* NaAs4N3O6 (P6/mmm): r2SCAN+D3(BJ) orientationally averaged effective hole mass (harmonic average) 1.792 m₀, median of the optical transition energies 7.565 eV
* C7H5NO5 (P-1), biaxial ε∥ = -1.6%, (100) plane: rVV10 (remark: doubtful) orientationally averaged effective hole mass (harmonic average) 3.389 m₀
* Cu2CdSiTe3S (Pc): GGA-PBEsol orientationally averaged effective hole mass (harmonic average) 0.248 m₀
* CaSr4O5 (C2/m): GGA-PBEsol orientationally averaged effective hole mass (harmonic average) 0.808 m₀
* NaHSe (P2_1/m): GLLB-SC (remark: doubtful) orientationally averaged effective hole mass (harmonic average) 0.856 m₀
* chalcopyrite CdSiAs2: TASK orientationally averaged effective hole mass (harmonic average) 0.212 m₀
* defect chalcopyrite HgGa2Se4: AM05 orientationally averaged effective hole mass (harmonic average) 0.245 m₀
* C6H6O7 (P212121), at 1.5 GPa: rVV10 (remark: doubtful) orientationally averaged effective hole mass (harmonic average) 8.576 m₀